Calculated properties

At the r²SCAN level, Ti2TaGe (space group P4/mmm) shows a states at Fermi level with spin-orbit coupling of 0.77 per eV per atom.
According to r²SCAN, La2Pt3In4 (space group Pnma, no. 62) has a states at Fermi level with spin-orbit coupling of 0.44 per eV per atom.